## TiO2 in the rutile structure, (100) epi layer, fully strained to WO2, sp. gr. C2, a, b, c directions of the ideal rutile cell
r²SCAN+rVV10 results
remark: not checked against measurements; one mode may be slightly unstable; undoped rutile TiO2 comes out much too soft
average polar displacement of Ti along a: 0.000 Å
mean Ti polar displacement along the b axis: 0.000 Å
site-averaged Ti polar displacement δc: 0.001 Å
ionic polarization P_ion (nominal charges): 0.2 μC/cm²

## (111) surface of iridium with 25% of its fcc hollows occupied by oxygen in a 2×2 superstructure, surface Ir atom (bonded to H and 9 Ir; 1.2 Å below the adsorbate-free surface's top heavy atom) beside reacted PH3 (split into HP (on Ir and O), OH (with O from the slab, with no bond to the surface) and H (on Ir)), areal coverage of 0.98 per square nanometer
PBEsol ΔSCF on r²SCAN+rVV10 geometries results
remark: its lab check passed, but had no case like this; other products may be lower
binding energy Eb of the iridium 4f7/2 level with respect to the Fermi energy after calibration to one experimental line: 60.21 eV
XPS chemical shift of Ir 4f7/2 from the substrate component: -0.59 eV